ordered Mg0.5Zn0.5O in P3m1, +3.6% biaxial strain in (0001), no Poisson relaxation / DFT-PBE / total energy per atom referenced to zero strain: 26.10 meV/atom / avg. in-plane stress (+ = tension): 8.970 GPa